{"formula": "trigonal Cd2HgF6", "sg": "#164", "xc": "a fit to the RPA's screening (on r2SCAN's bands)", "range-separation parameter μ [Å⁻¹]": 1.46}
{"formula": "cubic TaZrBaKO6", "sg": "#216", "xc": "a fit to the RPA's screening (on r2SCAN's bands)", "range-separation parameter μ [Å⁻¹]": 1.41}
{"formula": "triclinic NbXeF7", "sg": "#2", "xc": "a fit to the RPA's screening (on r2SCAN's bands)", "range-separation parameter μ [Å⁻¹]": 1.32}
{"formula": "tetragonal BeCu2SiTe4", "sg": "#121", "xc": "a fit to the RPA's screening (on r2SCAN's bands)", "range-separation parameter μ [Å⁻¹]": 1.20}
{"formula": "Be2AsN3", "sg": "Cmc21", "xc": "a fit to the RPA's screening (on r2SCAN's bands)", "range-separation parameter μ [Å⁻¹]": 1.48}
{"formula": "rhombohedral Mg3Ba5Na2H18", "sg": "#148", "xc": "a fit to the RPA's screening (on r2SCAN's bands)", "range-separation parameter μ [Å⁻¹]": 1.17}
{"formula": "hexagonal WTeSe", "sg": "#186", "xc": "a fit to the RPA's screening (on r2SCAN's bands)", "range-separation parameter μ [Å⁻¹]": 1.33}
{"formula": "Rb3Sr2NbO6", "sg": "C2/m", "xc": "a fit to the RPA's screening (on r2SCAN's bands)", "range-separation parameter μ [Å⁻¹]": 1.37}